| Crystal | Space group | System | Functional | Remark | Result |
|---|---|---|---|---|---|
| RhCo | R-3m | +1% [1-100] uniaxial strain | PBEsol | - | density of states N(E) averaged over approximately E_F ± 0.2 eV 1.533 states/eV per atom; average Fermi velocity 3.584 10⁵ m/s; spin polarisation of the electronic states near the Fermi level -17.29 %; largest single-site spin moment (m_max) 1.729 μ_B; E_strain 1.242 meV atom⁻¹; σ (uniaxial, tension positive) 3.460 GPa |
| Cr2PbGeI2 | - | free-standing 2D crystal, in-plane strain: +1.5%, biaxial | PBE | doubtful | density of states N(E) averaged over approximately E_F ± 0.2 eV 0.410 states/eV per atom; spin polarisation of the electronic states near the Fermi level 66.15 % |
| Cd2BiAsTe6 | P31m | - | RPBE | - | density of states N(E) averaged over approximately E_F ± 0.2 eV 0.590 states/eV per atom |
| AuAg7InGa | Pm | on the lattice of AuAg7InSn | PBEsol | - | density of states N(E) averaged over approximately E_F ± 0.2 eV 0.316 states/eV per atom |
| CuAuGe2 | Pmn21 | at the lattice parameters of IrAuGe2 | PBEsol | - | density of states N(E) averaged over approximately E_F ± 0.2 eV 0.381 states/eV per atom |
| calcite-type vanadium borate | R-3c | +0.5% equibiaxial strain in (0001) | revPBE | - | density of states N(E) averaged over approximately E_F ± 0.2 eV 0.420 states/eV per atom; spin polarisation of the electronic states near the Fermi level 100 %; largest single-site spin moment (m_max) 1.875 μ_B |
| FePtNi6 | P4/mmm | -1.5% uniaxial strain along [001] | PBE | - | density of states N(E) averaged over approximately E_F ± 0.2 eV 1.265 states/eV per atom; spin polarisation of the electronic states near the Fermi level -65.95 %; largest single-site spin moment (m_max) 2.863 μ_B; E_strain 1.277 meV atom⁻¹; σ (uniaxial, tension positive) -2.251 GPa |
| RuFe | Cmmm | - | PBE | - | density of states N(E) averaged over approximately E_F ± 0.2 eV 1.298 states/eV per atom; average Fermi velocity 3.674 10⁵ m/s; spin polarisation of the electronic states near the Fermi level 3.84 %; largest single-site spin moment (m_max) 2.643 μ_B |
| Ti2CdPb | Pmmm | - | r2SCAN+rVV10 | - | density of states N(E) averaged over approximately E_F ± 0.2 eV 0.705 states/eV per atom; average Fermi velocity 3.452 10⁵ m/s |
| Sr2TiNbO6 | P4/mmm | - | LDA | - | density of states N(E) averaged over approximately E_F ± 0.2 eV 0.193 states/eV per atom |
| CdCoO2 | Pmc21 | - | PBEsol | doubtful | density of states N(E) averaged over approximately E_F ± 0.2 eV 0.415 states/eV per atom |
| monoclinic tantalum ditelluride | C2/m | -1.5% [100] uniaxial strain | LDA | - | density of states N(E) averaged over approximately E_F ± 0.2 eV 0.364 states/eV per atom |
| ZrAgGe | I4/mmm | +1% strain along [110], no Poisson relaxation | PBE | - | density of states N(E) averaged over approximately E_F ± 0.2 eV 0.288 states/eV per atom |
| HfNbGe2 | R-3m | - | r2SCAN | - | density of states N(E) averaged over approximately E_F ± 0.2 eV 0.538 states/eV per atom; average Fermi velocity 4.141 10⁵ m/s |
| ordered Na0.5Li0.5TiO2 | C2/m | +1% equibiaxial strain in (001) | PBEsol | - | density of states N(E) averaged over approximately E_F ± 0.2 eV 0.447 states/eV per atom; E_strain 1.533 meV atom⁻¹; average in-plane stress (σ_xx + σ_yy)/2 (tensile > 0) 2.829 GPa |
| ordered CdS0.4Se0.6 | C2/m | +4.5% [100]/[010] shear strain | PBE+D3 | - | density of states N(E) averaged over approximately E_F ± 0.2 eV 0.102 states/eV per atom |